{"compound": "NbTi2O6", "space_group": "P-31m", "method": "WC", "DOS within ~0.2 eV of E_F [states/eV per atom]": 0.714, "maximum spin magnetic moment on a single atom [Bohr magnetons]": 0.000}
{"compound": "Mg2BeCd3Te6", "space_group": "P3m1", "method": "DFT (PBEsol)", "directional harmonic mean hole mass ⟨1/m_h*⟩⁻¹ [m₀]": 0.275}
{"compound": "CBr4N2S3", "space_group": "Pna21", "system": "at 3 GPa", "method": "PET-OMAD-S+D3(BJ) (machine-learned potential)", "lowest zone-centre optic mode frequency (negative when imaginary) [1/cm]": 42.52}
{"compound": "SrCu3O4", "space_group": "Cmmm", "method": "DFT (PBEsol)", "net magnetic moment μ [μB per atom]": 0.06}